First-principles data

Compound	Space group	Theory	Shear modulus [GPa]	Young's modulus [GPa]
orthorhombic Hf2Mn2Fe2Si5	Ibam	DFT (r2SCAN)	87	216
orthorhombic Ca3MnC	Pmmm	DFT (r2SCAN)	23	55